harmonic transition-state theory on r2SCAN+rVV10//rev-vdW-DF2 predicts that the splitting of Si3H8* into SiH3SiH2* and SiH3* on the silicon-terminated (111) face of NiSi2 already carrying 15.6 adsorbed nickel atoms per square nanometer (surface cell area 1.15 nm²) (remark: the same calculation in rev-vdW-DF2 missed its lab check on clean surfaces' barriers; an adsorbate has partly split; it may split as it lands; the barrier may be far too high, as the path may not begin at the reactant's lowest pose; the saddle is mainly another motion than the bond's breaking) has a log₁₀ of the forward rate constant k_f (s⁻¹) at 200 °C of 5.4, a log₁₀ of the forward rate constant k_f (s⁻¹) at 300 °C of 6.7 and a log₁₀ of the forward rate constant k_f (s⁻¹) at 400 °C of 7.7.

harmonic transition-state theory on optB88-vdW//rev-vdW-DF2 predicts that the reaction Rh(EtCp)(cod)* → Rh(cod)* + (EtCp)* on Rh(211) precovered with 7.9 NH per nm² (1.78 nm² cell, cod: 1,5-cyclooctadiene) (remark: the same calculation in rev-vdW-DF2 missed its lab check on clean surfaces' barriers; only an estimate, as no saddle converged; may be too fast, as any rise to the separated fragments isn't counted) has a log₁₀ of the forward rate constant k_f (s⁻¹) at 200 °C of 1.1, a log₁₀ of the forward rate constant k_f (s⁻¹) at 300 °C of 3.0 and a log₁₀ of the forward rate constant k_f (s⁻¹) at 400 °C of 4.4.